Calculations on Pd₂Al₃ (P-3m1, no. 164) with r²SCAN + defect scattering theory (remark: not checked against measurements) yield a residual resistivity per at.% excess Pd (dilute limit, Pd interstitials as the compensating defect) of 11.5 μΩ cm and a ρ0 per at.% excess Al (dilute limit, Al_Pd antisites) of 7.89 μΩ cm.